cubic Hf3ScN4 (space group Pm-3m) / r2SCAN meta-GGA / magnetization M 0.00 μB per atom
tetragonal Ru2YSi2 (space group I4/mmm) / DFT (PBEsol) / magnetization M 0.00 μB per atom